Calculated properties

r2SCAN+D3(BJ) run on NbMoReS6 (space group Cm), sheet, 2 layers finished: mean electron mass = 0.68 m_e
rev-vdW-DF2 run on Ge2PBr (space group Pmn21) finished: mean electron mass = 0.37 m_e
GGA-PBE run on BiPTa₂O₄S₄ (space group Cm), ultrathin sheet, 1 ML finished: mean electron mass = 0.66 m_e
r²SCAN run on Cu4Br3Cl (space group P-43m) finished: mean electron mass = 0.21 m_e
SCAN run on Sb₂ScFeO₆ (space group R3m) (remark: not the ground state; doubtful) finished: mean electron mass = 3.09 m_e
GGA-PBE run on ordered Mg₀.₈Zn₀.₂O (space group C2/m) finished: mean electron mass = 0.32 m_e
GGA-PBEsol run on SrPbHfTiO6 (space group Pmm2) (remark: doubtful) finished: mean electron mass = 0.76 m_e
r²SCAN run on Bi₂Te₂Se (space group R-3m), ultrathin sheet, 2 monolayers finished: mean electron mass = 0.10 m_e
LDA (VWN) run on ordered Zn₀.₅Cd₀.₅Ga₂O₄ (space group F-43m) finished: mean electron mass = 0.22 m_e
r²SCAN run on AlIn₅P₂As₃Sb (space group Cm) (remark: doubtful: the gap is so narrow that the bands may be inverted) finished: mean electron mass = 0.04 m_e
PBE+D3(BJ) run on ordered Cd₀.₂₅Hg₀.₇₅I₂ (space group Pmm2) finished: mean electron mass = 0.20 m_e
DFT-LDA run on orthorhombic GeS (space group Pnma) (remark: doubtful) finished: mean electron mass = 0.30 m_e